Calculated properties

La$_{2}$O$_{6}$SnSr in P2$_{1}$/c; RPBE (remark: doubtful: it includes the strain energy of another functional's geometry); formation energy: -2.5 eV per atom
LuO$_{7}$ScSi$_{2}$ in C2; DFT (r2SCAN); formation energy: -3.5 eV per atom
Ba$_{2}$Te$_{3}$ in I4$_{1}$md; MACE-MPA-0 (machine-learned potential); formation energy: -1.4 eV per atom
HfNbV2S8 in P2/m; DFT (LDA) (remark: doubtful: the cells may be in different spin or electronic states, so their differences needn't come from the stated change); formation energy: -1.1 eV per atom
BiSb$_{3}$Se$_{3}$Te$_{3}$ in R3m; r2SCAN+D3(BJ); formation energy: -0.3 eV per atom
Ag$_{2}$Au$_{2}$PdSb in P$\bar{4}$m2; DFT (LDA); formation energy: 0.2 eV per atom
ZrVTi2Ge2Si6 in C2; DFT (PBEsol); formation energy: -0.6 eV per atom
Al$_{8}$Cr$_{4}$Gd in I4/mmm; PBE+U; formation energy: -0.2 eV per atom
C$_{5}$CrTi$_{4}$ in C2/m; DFT (PBE); formation energy: -0.6 eV per atom
ordered Ge$_{0.125}$Si$_{0.875}$C in P3m1; DFT (PBEsol) (remark: doubtful: it includes the strain energy of another functional's geometry); formation energy: -0.2 eV per atom
C$_{4}$Nb$_{2}$TaV in R3m; MACE-MPA-0 (machine-learned potential); formation energy: -0.5 eV per atom
AgNbS3 in R3c; MACE-MPA-0 (machine-learned potential); formation energy: -0.5 eV per atom